barium perrhenate (BaRe2O8) (No. 82) by r2SCAN -> bulk modulus B 24 GPa, G-modulus 11 GPa, modulus of elasticity 29 GPa